C12H13CuNO3 (#2) / r²SCAN+rVV10 / volume 9 Å³ per atom